Simulation summary

Calculations on monoclinic ordered Ba0.5Ca0.5GeO3 (space group C2/c) (spin-restricted) with r2SCAN meta-GGA yield an atomic volume of 15 A^3/atom.
With r2SCAN meta-GGA, we obtain for CrTh2N3 (space group Immm) a largest local moment of 2.22 μ_B, a volume magnetization μ_0M of 0.00 T, a magnitude of the spin polarisation of the Fermi-level density of states of 0.00 % and an energy advantage of parallel spin alignment over the best alternative arrangement of -269 meV per magnetic atom.
With r2SCAN+DMFT at 600 K with a fixed double counting, paramagnetic, we obtain for Ca3LaFe4Si4 (space group P4mm) (double counting: fixed, bands: r2scan, kelvin: 600) a DMFT bandgap E_g in the PM phase of 0.0 eV, a maximum persistent local magnetic moment along one axis in the paramagnetic state (DMFT) of 0.58 μ_B and a largest unscreened (instantaneous) local moment along one axis within DMFT of 1.83 μ_B.
Calculations on the (101) face of monoclinic VCrCo2Si2 (space group P21/m) with GGA-PBEsol yield a specific surface energy of 2.9 J m-2.
With r2SCAN meta-GGA, we obtain for rhombohedral TiMo4Fe3 (space group R-3m) a shear modulus G of 81 GPa and a Young's modulus of 214 GPa.
With r2SCAN meta-GGA, we obtain for Tc4Os3Al (space group Pm) a net magnetic moment μ of 0.0 μB per atom.
With diffusion Monte Carlo on cohesion (with LDA's fixed nodes), we obtain for rhombohedral Sc2Te3 (space group R-3c) a DMC atomization energy per atom of 4.32 eV per atom. In experiments on Sc2Te3 (phase not stated), the cohesive energy is 4.38 eV per atom (heats of formation).
Calculations on the (100) surface of PtGe (space group P213) with r2SCAN meta-GGA yield a work function Φ of 4.5 eV.
Calculations on monoclinic Ba3ScInN4 (space group P21/m) with r2SCAN meta-GGA yield a calculated energy gap of 0.0 eV.
Calculations on trigonal K3Cu5Te4 (space group P-3m1) with optB86b-vdW yield a net magnetic moment μ of 0.0 μB per atom.
Calculations on the (017) face of orthorhombic ordered Sn0.8Ge0.2 (space group Imma) with r2SCAN meta-GGA yield a work function Φ of 4.4 eV.
With rev-vdW-DF2, we obtain for triclinic Nb3O2Br2F9 (space group P-1) a calculated offset of the lowest direct gap above the band gap E_g in a free-standing single layer of 0.12 eV, a monolayer ionization potential of 8.20 eV, a vacuum level offset ΔE_vac between the two sides of an isolated layer of 1.34 eV, a calculated band gap shift of the free-standing single layer relative to the bulk of 0.00 eV and an isolated-layer net areal moment density m/A of 0 μB per nm².